First-principles data

Task: estimate the r²SCAN ΔSCF result for carbon incorporated on the aluminum sublattice complexed with hydrogen at an interstitial site ($\mathrm{C_{Al}}$–$\mathrm{H_{i}}$) in α-Al$_{2}$O$_{3}$ [R$\bar{3}$c, rhombohedral] (charge +2, atom: O with 1 H at 1.01 Å and 3 Al at 1.88 to 1.91 Å, 1.0 Å from the defect) (remark: such values missed their lab check).
Answer: core-level O 1s binding-energy shift (relative to the perfect crystal) 2.50 eV, initial-state part of the O 1s shift (relative to the perfect crystal) 2.19 eV and final-state (screening) part of the O 1s shift (relative to the perfect crystal) 0.31 eV

Task: estimate the r²SCAN+rVV10 result for tetragonal HfO$_{2}$ (P42/nmc) whose cation sites are 3.12% La and 3.12% Sc and whose O sites are 1.56% vacant for charge compensation (zero pressure, one Hf$_{30}$LaScO$_{63}$ SQS) (remark: the tetragonal cell is distorted, and is tetragonal only on average).
Answer: effective coordination number of O 3.4 and mean bond length of O 2.139 Å

Q: What does PBEsol ΔSCF on r²SCAN+rVV10 geometries give for a Cl atom (in Cl2H3HfN2; bonded to Hf; one of 2 alike) of the adsorbed product of the step O-HfCl3* + N2H4 → O-HfCl2(NHNH2)* + HCl (earlier: HfCl4 binds at O-H and loses Cl as HCl) on α-cristobalite SiO$_{2}$(101) surface with 4.9 single silanol groups per nm² (at a coverage of 0.61/nm²) (remark: not checked against measurements; the product may have lower forms)?
A: The core-level Cl 2p3/2 binding-energy shift (relative to Cl bonded to Hf in gaseous HfCl4) is -1.65 eV.

Q: What does RPBE give for cubic Ta [Im$\bar{3}$m, cubic] ([221] tensile deformation with full transverse and shear relaxation) (remark: not checked against measurements; in r2SCAN an instability sets in before the peak)?
A: The engineering tensile strain at the peak stress is 30 %.

Q: What does one-shot HSE06 on r²SCAN+rVV10 orbitals and geometries give for a free-standing (100)-cut slab of Pbca TiO$_{2}$ (brookite) containing 6 layers of metal atoms (indexed to lattice parameters 9.2, 5.4 and 5.1 Å, both faces N-substituted, each with 1 × (2 N for 3 O) per 28 Å² cell) (remark: not checked against measurements; these methods wrongly put other TiO2 phases below rutile)?
A: The energy relative to the bulk rutile (P42/mnm) phase and free NH3 and H2O at 0 K is 981.3 meV per cation and the energy of the crystal that it was cut from relative to the bulk rutile (P42/mnm) phase is -42.7 meV per cation.

Task: estimate the r²SCAN+rVV10 result for the reaction SiCl2(g) → SiCl2* (addition to dangling bonds; the Si atom bridges the two sites) at the two atoms of one dimer (bare Si and bare Si) on otherwise Cl-terminated Si(001)-(2×1) (surface supercell of 2.36 nm²).
Answer: zero-point correction to the reaction energy (from the separated reactants to the product) 0.07 eV

Task: estimate the HSE06 on r²SCAN+rVV10 geometries result for antipolar orthorhombic (Pbca) ZrO2 with Ce on 12.5% of the cation sites, with the dopants filling adjacent cation planes in turn, normal to the polar phase's a axis (fully relaxed Zr$_{28}$Ce$_{4}$O$_{64}$ supercell) (remark: not checked against measurements).
Answer: highest filled level relative to the polar Pca21 phase's (aligned at the anions) -0.09 eV and lowest empty level relative to the polar Pca21 phase's (aligned at the anions) -0.03 eV

Q: What does LAK on r²SCAN geometries give for an O atom (bonded to 1 In and 2 Ga at 1.81 to 2.13 Å) in In-Ga-Zn oxide (amorphous, 1:1:2 metal atomic ratio) (pristine structure from quench run 2) (remark: such values missed their lab check; a learned potential made the glass)?
A: The quadrupole coupling C_Q of ¹⁷O is 5.76 MHz.

Q: What does HISS give for a vacant Si site near the boundary between HfO$_{2}$ and a Si(001) substrate (in Si, 8.5 Å from interface 1 (upper Si(001) face in contact with HfO$_{2}$), site coordinated by 4 Si) (remark: one site in one model; the defect moves or rebonds away from this site; not converged with the cell's size; the same calculation in HSE06 missed its lab check)?
A: The transition level above valence band of Si (0/-1) is 0.82 eV.

Q: What does PBE0-D3(BJ) give for the gas-phase reaction PtMe2(cod) + NH3 → PtMe(NH2)(cod) + CH4 (cod: 1,5-cyclooctadiene)?
A: The magnitude of the transition state's imaginary frequency is 1537 cm-1, the N-H distance in the transition state (breaking bond) is 1.299 Å, the Pt-C distance in the transition state (breaking bond) is 2.492 Å, the C-H distance in the transition state (forming bond) is 1.408 Å and the Pt-N distance in the transition state (forming bond) is 2.172 Å.

Task: estimate the PBEsol ΔSCF on r²SCAN geometries result for carbon incorporated on the oxygen sublattice complexed with zirconium incorporated on the hafnium sublattice (CO–ZrHf) in monoclinic HfO$_{2}$ [P2$_{1}$/c, monoclinic] (charge -2, on the O site with 4 Hf at 2.14 to 2.25 Å, atom: Hf with 6 O at 2.08 to 2.31 Å and 1 C at 2.10 Å, 2.1 Å from the defect) (remark: such values missed their lab check, which had only other elements; the frozen core may make Hf's shifts 10 to 20% too large).
Answer: core-level Hf 4f binding-energy shift (relative to the perfect crystal) -1.33 eV

Q: What does r²SCAN + Kubo-Greenwood on PBEsol geometries give for randomly placed H atoms on N sites in HfN [Fm-3m] (5.8 per 100 lattice sites, or 12% of the N sites, atoms at rest, averaged over directions) (remark: not checked against measurements)?
A: The residual resistivity is 66.6 μΩ cm and the residual resistivity per defect concentration is 12 μΩ cm per % of sites.

Q: What does ωB97M-V/SMD//B3LYP-D4 give for the aqueous cleavage of the Sb-O bond of Sb(OH)2-OSb(OH)2 (a cluster model of the native oxide of a III-V compound of Sb) by acid hydrolysis with H3O⁺ (associative pathway, 3 additional explicit waters, etchant concentration 1 mol/L) (remark: this method missed its lab check; the change with temperature is unreliable; probably too high, as the hydronium must stay beside the bond)?
A: The Gibbs energy barrier at 80 °C (largest rise from the reactants or any minimum reached first) is 38.1 kJ/mol, the log10 of the Eyring rate per bond in s⁻¹ (80 °C, 1 mol/L of etchant) is 7.2, the Gibbs energy barrier at 160 °C (largest rise from the reactants or any minimum reached first) is 55.4 kJ/mol and the log10 of the Eyring rate per bond in s⁻¹ (160 °C, 1 mol/L of etchant) is 6.3.

Q: What does HSE06 on r²SCAN+rVV10 geometries give for vacancy-compensated Zn-doped Pca2₁ Hf$_{0.5}$Zr$_{0.5}$O$_{2}$, Zn on 3.12% of cation sites and vacancies on 1.56% of O sites (σ = 0, Zr$_{16}$Hf$_{15}$ZnO$_{63}$ SQS (one configuration), homogeneous P reversal through Pbcm, O anions traversing the metal planes)?
A: The computed band gap (at the transition state) is 4.90 eV.

Task: estimate the r2SCAN result for an H atom (neighbours Ga at 1.72 Å (which has 3 O), Zn at 1.79 Å (3 O); nearest O at 2.72 and 2.74 Å) at an O vacancy holding one H (charge -1; as H on metal; the missing O was bonded to 2 In, 1 Ga and 1 Zn; nearest metals Zn at 1.9 Å, Ga at 2.0 Å, In at 2.6 Å, In at 2.8 Å and Ga at 3.2 Å) in amorphous InGaZnO4 of low density (5.53 g/cm³) (remark: such values missed their lab check, which had only other elements; a learned potential made the glass; metals trap two of the electrons, and in HSE06 such forms are almost never as stable as charge +1).
Answer: quadrupole coupling C_Q of ²H 0.070 MHz and field-gradient asymmetry η 0.06

Q: What does HSE06 on r²SCAN geometries give for an O atom (of a hydroxyl; neighbours Ga at 1.93 Å (which has 5 O), Zn at 2.12 Å (5 O), In at 2.27 Å (5 O); H at 1.017 Å; 1.02 Å from the defect) at an O vacancy holding two H (charge +2; as one H on metal and a hydroxyl; the missing O was bonded to 2 In, 1 Ga and 1 Zn; nearest metals Zn at 1.9 Å, In at 2.2 Å, Ga at 2.4 Å, In at 2.6 Å and Zn at 3.2 Å) in In-Ga-Zn oxide (amorphous, 2:1:2 metal atomic ratio) (remark: such values missed their lab check; a learned potential made the glass; the sign means little, as η is near 1)?
A: The quadrupole coupling C_Q of ¹⁷O is 3.47 MHz and the field-gradient asymmetry η is 0.81.

Q: What does ωB97M-V//r²SCAN+rVV10 give for a neutral Sb atom on As's site in bare GaAs(110) (surface supercell of 1.35 nm²) (remark: r2SCAN+rVV10 missed its lab check)?
A: The segregation energy from the sixth atomic layer to the top atomic layer (negative if favourable) is -0.34 eV, the segregation energy from the sixth atomic layer to the second atomic layer (negative if favourable) is -0.04 eV, the segregation energy from the sixth atomic layer to the third atomic layer (negative if favourable) is -0.08 eV and the segregation energy from the sixth atomic layer to the fourth atomic layer (negative if favourable) is -0.01 eV.

Q: What does PBEsol give for hexagonal rhenium nitride (Re$_{3}$N) [P$\bar{6}$m2, hexagonal] (remark: not checked against measurements)?
A: The Fermi surface area summed over both spins is 36.6 Å⁻², the mean Fermi velocity is 6.61 ×10⁵ m/s and the density of states at the Fermi level is 0.426 states/(eV atom).

Task: estimate the harmonic transition-state theory on RPBE//rev-vdW-DF2 result for the reaction Rh(C$_{2}$H$_{4}$)$_{2}$* → Rh(C$_{2}$H$_{4}$)* + C$_{2}$H$_{4}$* on Si-terminated MnP-type RhSi(011) (axes b < a < c).
Answer: log10 of the forward rate constant in s⁻¹ (200 °C) 6.3, log10 of the forward rate constant in s⁻¹ (300 °C) 7.6, log10 of the forward rate constant in s⁻¹ (400 °C) 8.5 and log10 of the backward rate constant in s⁻¹ (300 °C, per site at unit coverages) 5.4

Q: What does r²SCAN with HSE06 band edges give for gold at an interstitial site ($\mathrm{Au_{i}}$) in 3C-SiC [F$\bar{4}$3m, cubic] (growth conditions chosen to minimise the dopant's formation energy, Au chemical potential 0 eV referenced to the element) (remark: a lower state may be missing; an unsure finite-size correction; not checked against measurements)?
A: The formation energy with Fermi level at valence band top (charge +3) is 8.69 eV.

Q: What does scalar-relativistic LDA give for a pair of neutral Hg and Pb atoms in vacuum (lowest-lying state found, central collision (b = 0), energy in the centre-of-mass frame) (remark: not checked against measurements; lacks spin-orbit coupling, which matters here)?
A: The distance of closest approach (at 1 eV) is 2.198 Å, the distance of closest approach (at 3 eV) is 2.060 Å, the distance of closest approach (at 10 eV) is 1.842 Å, the distance of closest approach (at 30 eV) is 1.605 Å and the distance of closest approach (at 100 eV) is 1.330 Å.

Q: What does RPBE + a Boltzmann size-effect model give for B1 YS (grain-boundary-free, perfectly rough surfaces (p = 0), orientationally averaged) (remark: not checked against measurements; its bulk resistivity comes from a calculation that missed its lab check)?
A: The thin-film resistivity at 295 K (5 nm thick) is 39.9 μΩ cm, the thin-film resistivity at 295 K (10 nm thick) is 34.7 μΩ cm, the thin-film resistivity at 295 K (20 nm thick) is 32.3 μΩ cm and the thin-film resistivity at 295 K (50 nm thick) is 31.0 μΩ cm.

Task: estimate the HSE06 result for fluorine incorporated on the oxygen sublattice complexed with an indium-site vacancy (FO–VIn) in bixbyite In$_{2}$O$_{3}$ [Ia$\bar{3}$, cubic] (charge -1, spin 1/2, on the In site with 6 O at a mean 2.19 Å, about C1 symmetry, nucleus: In with 6 O at 2.05 to 2.28 Å, 2.28 Å from the atom with the most spin) (remark: this charge is never the stable one; the isotropic part lacks core polarization).
Answer: principal ¹¹⁵In hyperfine value (smallest in size) -52.4 MHz, principal ¹¹⁵In hyperfine value (middle in size) -53.6 MHz and principal ¹¹⁵In hyperfine value (largest in size) -59.4 MHz

Task: estimate the transition-state theory on r²SCAN+rVV10 result for MoCl5 adsorbed on a full inhibitor layer of trimethoxy(propyl)silane (bound by Si(nPr)(OMe)3 → SiC6H15O3* + ½ H2; 1.9 per nm²) on bare Ru(0001) (1.57 nm² cell, gas at 10 Pa) (remark: not checked against measurements; the inhibitors move aside, over an unknown barrier; with estimated vibrations).
Answer: log10 of the equilibrium fractional coverage by the intact molecule, ignoring reactions (400 °C) 0.0

Q: What does LAK on r²SCAN geometries give for an O atom (bonded to 1 In and 3 Zn; 2.59 Å from the defect) at an O vacancy holding two H (charge 0; as two H on metals; the missing O was bonded to 1 In and 3 Zn; nearest metals Zn at 2.0 Å, Zn at 2.1 Å, In at 2.4 Å, Zn at 2.6 Å and Zn at 2.6 Å) in a-In-Zn-O (cation ratio In:Zn = 1:5) (remark: such values missed their lab check; a learned potential made the glass; the sign means little, as η is near 1)?
A: The quadrupole coupling C_Q of ¹⁷O is -2.38 MHz.

Task: estimate the LDA result for wurtzite AlN with 8.33% Ca and 8.33% Hf on the cation sublattice (zero pressure, one Al$_{40}$Ca$_{4}$Hf$_{4}$N$_{48}$ SQS) (remark: the same calculation in r2SCAN+rVV10 missed its lab check).
Answer: optical permittivity perpendicular to c 4.94 and optical permittivity along c 5.21

Q: What does ωB97M-V/C-PCM//B3LYP-D4 give for the splitting of the silicon–hydrogen bond of Si(GeH$_{3}$)$_{3}$–H (a cluster mimicking SiGe) by the OH⁻ anion in water (associative pathway, 3 additional explicit waters, etchant concentration 1 mol/L) (remark: this method missed its lab check; the change with temperature is unreliable)?
A: The log10 of the Eyring rate per bond in s⁻¹ (80 °C, 1 mol/L of etchant) is 0.2.

Task: estimate the LC-ωPBE-D3(BJ)/SMD//B3LYP-D4 result for the aqueous cleavage of the Ge-O bond of Ge(OH)3-OGe(OH)3 (a cluster model of GeO2) by HF2⁻ with NH4⁺ (3 further explicit waters, etchant at 1 mol/L, its parts already together, associative path) (remark: this method missed its lab check; the change with temperature is unreliable).
Answer: log10 of the Eyring rate per bond in s⁻¹ (80 °C, 1 mol/L of preassociated etchant) 7.0

Q: What does CCSD(T)//ωB97X-D3(BJ) give for the gas-phase dissociation ZnMe(NHMe) → Zn(NHMe) + CH3 (remark: not checked against measurements)?
A: The bond dissociation energy at 0 K is 3.35 eV.

Q: What does PBEsol ΔSCF on r²SCAN+rVV10 geometries give for a C atom (in C2H6NSi; bonded to 3 H and N; one of 2 alike) of reacted SiH3(NMe2) (split into C2H6NSi (on Ir) and 3 × H (on Ir)) on pristine Ir(111) (at a coverage of 0.98/nm²) (remark: not checked against measurements; other products may be lower; the hole is probably overscreened in this small cell; a charge-transfer final state, so the main line may lie higher)?
A: The core-level C 1s binding-energy shift (relative to C bonded to 3 H and N in gaseous SiH3(NMe2), after adding the adsorbate-free surface's work function) is 0.03 eV.

Q: What does r2SCAN give for tetragonal (P42/nmc) Hf0.5Zr0.5O2 with Zn on 3.12% of the cation sites and compensating vacancies on 1.56% of the O sites (clamped to the polar phase's (111) plane at 0% biaxial strain, in its own lowest orientation, one quasi-random Zr16Hf15ZnO63 cell) (remark: not checked against measurements)?
A: The mean optical permittivity is 4.85.

Q: What does RPBE//rev-vdW-DF2 give for chain-C6 adsorbed on Al-terminated RuAl(100) (chain-C6: a chain of bare carbon atoms) (remark: the same calculation in rev-vdW-DF2 missed its lab check)?
A: The formation energy (against CH4(g) and H2(g)) is 12.58 eV.